First-principles data

alpha-quartz SiO2 (space group P3221), Ge on Si's site next to interstitial H, charge -1, atom: O with 1 Si at 1.59 Å and 1 Ge at 1.89 Å, 1.7 Å from the defect / PBEsol ΔSCF on r2SCAN geometries (remark: such values missed their lab check) / core-level O 1s binding-energy shift (relative to the perfect crystal): -2.85 eV
amorphous InGaZnO4, O atom (of a hydroxyl; neighbours Zn at 2.00 Å (which has 4 O), Zn at 2.03 Å (4 O), Zn at 2.04 Å (4 O); H at 0.978 Å; 0.98 Å from the defect) at interstitial H (charge +1; as a hydroxyl; nearest metals Zn at 2.3 Å, Zn at 2.6 Å, Zn at 2.6 Å, Zn at 2.7 Å and Ga at 2.8 Å) / r2SCAN ΔSCF (remark: a learned potential made the glass; without the cell's charged background, about 0.2 eV higher per unit of positive charge) / core-level O 1s binding-energy shift (relative to its element's mean in the defect-free film): 0.97 eV
a-InGaZnO (In:Ga:Zn = 3:1:1), O atom (neighbours Ga at 1.86 Å (which has 4 O), In at 2.12 Å (5 O), In at 2.37 Å (6 O); 2.2 Å from the defect) at an O vacancy (charge +2; the missing O was bonded to 2 In and 1 Ga; nearest metals Ga at 1.9 Å, In at 2.2 Å, In at 2.2 Å, In at 3.4 Å and In at 3.8 Å) / r2SCAN ΔSCF (remark: not checked against measurements; a learned potential made the glass; includes a lasting rearrangement of the glass; without the cell's charged background, about 0.2 eV higher per unit of positive charge) / core-level O 1s binding-energy shift (relative to its element's mean in the defect-free film): 0.10 eV
a-InGaZnO (In:Ga:Zn = 5:1:3), O atom (neighbours In at 2.13 Å (which has 5 O), Zn at 2.14 Å (5 O), In at 2.19 Å (6 O), In at 2.41 Å (6 O); 3.87 Å from the defect) at interstitial H (charge -1; as H on metal; nearest metals In at 2.0 Å, In at 2.1 Å, In at 2.3 Å, Zn at 2.8 Å and Ga at 3.4 Å) / r2SCAN ΔSCF (remark: not checked against measurements; a learned potential made the glass; usually not the lowest form at this charge; without the cell's charged background, about 0.2 eV higher per unit of positive charge) / core-level O 1s binding-energy shift (relative to its element's mean in the defect-free film): -0.62 eV